DFT results

When conduction-band electrons in magnesium chromate (MgCrO4) in Cmcm, No. 63 is calculated with HSE06+SOC, the S at carrier concentration 1e+18 cm⁻³ and T = 900 K is -818 μV/K, the S at carrier concentration 1e+19 cm⁻³ and T = 900 K is -620 μV/K, the S at carrier concentration 1e+20 cm⁻³ and T = 900 K is -422 μV/K and the S at carrier concentration 1e+21 cm⁻³ and T = 900 K is -231 μV/K.
We ran HSE06+SOC on conduction-band electrons in MgHgSi2As4 in I-4, No. 82 and found that its S at carrier concentration 1e+18 cm⁻³ and T = 900 K is -476 μV/K, its S at carrier concentration 1e+19 cm⁻³ and T = 900 K is -294 μV/K and its S at carrier concentration 1e+20 cm⁻³ and T = 900 K is -156 μV/K.